First-principles data

- bulk rock salt (Fm-3m) ZnO: r2SCAN on r2SCAN+rVV10 geometries (remark: not checked against measurements) energy relative to bulk wurtzite (P63mc) 203.3 meV per cation